formula  space group  system  theory  remark  result
tetragonal Ru$_4$LaB$_4$  P4$_2$/n  r2SCAN-relaxed structure  LAK + Boltzmann transport with a constant mean free path  the same calculation in r2SCAN missed its lab check  Hall carrier density at 295 K from the absolute value of the average Hall coefficient 1.25 ×10²² cm⁻³; Hall mobility at 295 K divided by the mean free path in nm 2.72 cm²/Vs
polar orthorhombic (Pca21) HfO2 with Ti on 6.25% of the cation sites  -  stress-free, one quasi-random Hf30Ti2O64 cell, single domain, axis 1 the long one and 3 along the polarization as counted from fluorite  r2SCAN meta-GGA  not checked against measurements  piezo coefficient d33 -1.9 pm/V; piezo coefficient d31 -7.3 pm/V; piezo coefficient d32 -2.1 pm/V; piezo coefficient d15 -6.3 pm/V; piezo coefficient d24 6.1 pm/V; d33,f (clamped film, along c) -4.08 pm/V
fluorinated monoclinic HfO2(-111), with 18.3 F per nm²  -  ligand transfer F* + AlCl(CH3)2 → Cl* + AlF(CH3)2, which hands Cl to a top Hf atom (originally bonded to 5 F and 3 O; already with 2 Cl in place of as many F; already 2.8 Å from its original site), 1.31 nm² cell  r2SCAN+rVV10  not checked against measurements; the starting surface has a lower form; the surface is metastable, as it has a lower form  E$_{ads}$ of the reactant prior to reaction (more negative = stronger binding) -1.34 eV; reaction energy from the separated reactants to the separated products -0.04 eV; final-state energy before desorption, relative to the separated reactants -1.73 eV; energy change on desorption of the gaseous product 1.69 eV
an α-In2Se3-type monolayer of Ga2S3 in its polar form  -  the polar form is taken with its fourfold metal below and sixfold above, doped by two symmetric gates, carriers at 300 K, atoms held fixed, steps are vacuum above minus below, each extrapolated to the plane midway between the outermost atoms  DFT-LDA  not checked against measurements  potential step at a hole density of 10×10¹³ cm⁻² -1263.9 mV; potential step at a hole density of 3×10¹³ cm⁻² -1441.9 mV; potential step at a hole density of 1×10¹³ cm⁻² -1490.8 mV; step in electrostatic potential with no mobile charge carriers -1514.8 mV; electrostatic potential jump at a sheet electron density of 1×10¹³ cm⁻² -1513.2 mV; electrostatic potential jump at a sheet electron density of 3×10¹³ cm⁻² -1506.5 mV
amorphous 2:3:1 indium-gallium-zinc oxide  -  Zn atom (bonded to 4 O; 3.92 Å from the defect) at an O vacancy holding one H (charge -1; as H on metal; the missing O was bonded to 1 In, 2 Ga and 1 Zn; nearest metals Zn at 1.5 Å, Ga at 1.8 Å, Ga at 2.1 Å, Zn at 2.6 Å and In at 3.6 Å)  HSE06 on r2SCAN geometries  such values missed their lab check; a learned potential made the glass; metals trap two of the electrons, and in HSE06 such forms are almost never as stable as charge +1  ⁶⁷Zn quadrupolar coupling constant C_Q 18.3 MHz
hcp titanium  -  substitutional Ga  RPBE  the same calculation in PBEsol missed its lab check  P$_{min}$, lowest principal value of the elastic dipole tensor P$_{ij}$ (P > 0 for expansion) -2.7 eV; P$_2$, elastic dipole tensor eigenvalue with P$_1$ ≤ P$_2$ ≤ P$_3$ (positive for expansion) -2.7 eV; P$_1$ (elastic dipole principal values ordered P$_1$ ≥ P$_2$ ≥ P$_3$, positive for dilatation of the crystal) -1.5 eV
Al(CH$_3$)$_2$Cl(ads) on Mo(111)  -  -  rev-vdW-DF2  this method missed its lab check  adsorption energy, with more negative values meaning stronger binding -3.28 eV; E$_f$ (vs. Al(s), CH$_4$(g), HCl(g), H$_2$(g)) -3.13 eV
O vacancy plus added NH near the interface between amorphous SiO$_2$ and the amorphous InGaZnO$_4$ beneath it  -  z = 1.3 Å into amorphous InGaZnO$_4$, with z = 0 at interface 1  r2SCAN meta-GGA  one site in one model; shallow levels aren't counted; the passivant doesn't stay bonded at the defect; includes a wider rearrangement of the stack  equilibrium charge state for E$_F$ = E$_{VBM}$ of a-InGaZnO$_4$ 3 e; stable charge q with the Fermi energy at the amorphous InGaZnO$_4$ conduction-band edge 0.00 e